Computed values

Formula & System & Functional & Remark & Hf 4f7/2 BE (vs. E_vac of the adsorbate-free surface, one-point calibration to experiment) [eV] \\
\hline
aminated monoclinic HfO2(001) slab with 3.8 NH2 and 3.8 OH per nm², both in bridge sites & surface Hf atom (bonded to 5 O and N, and to S of the adsorbate; 1.3 Å below the adsorbate-free surface's top heavy atom) beside intact adsorbed H2S, coverage = 0.95/nm2 & HSE06 ΔSCF on r2SCAN+rVV10 geometries & its lab check passed, but had no case like this; the surface is metastable, as it has a lower form; its calibration, in a metal, may not carry over; less sure for a transition metal in a compound & 20.58 \\